OH-terminated α-cristobalite SiO₂(101) with 4.9 single Si-OH groups per nm², band of the antisymmetric Hf-Cl stretch of Cl bonded to Hf (one mode per cell) at the reacting site before the step O-HfCl3* + H2Se → O-HfCl2(SeH)* + HCl (earlier: HfCl4 binds at O-H and loses Cl as HCl), supercell cross-section 1.6 nm²; r²SCAN+rVV10 (remark: not checked against measurements; less sure, as it couples to atoms that were held); infrared intensity I_⊥ (per cell, field perpendicular to the surface plane): 5.5 km/mol